DFT results

compound, symmetry, theory, result
SrCd2O3, P-3m1, "a calculation of effective masses (r2SCAN on HSE06's structure, without spin-orbit coupling)", smallest principal effective mass of holes 1.09 m_e; effective hole mass mh* along the direction of largest mass 1.61 m_e; energy separation between the highest and second-highest valence bands at the VBM k-point 0.06 eV; minimum energy separation to the next conduction band for states near the CBM 3.30 eV; smallest separation ΔE_min to the next band for near-edge hole states 0.00 eV
RbNbSe2, No. 194, "a calculation of effective masses (r2SCAN on HSE06's structure, without spin-orbit coupling)", "smallest principal effective mass of holes 0.36 m_e; effective hole mass mh* along the direction of largest mass 0.72 m_e; energy separation between the highest and second-highest valence bands at the VBM k-point 0.77 eV; minimum energy separation to the next conduction band for states near the CBM 0.00 eV; smallest separation ΔE_min to the next band for near-edge hole states 0.52 eV; direction-averaged effective mass of electrons or holes, whichever is heavier (r2SCAN) 0.86 m_e"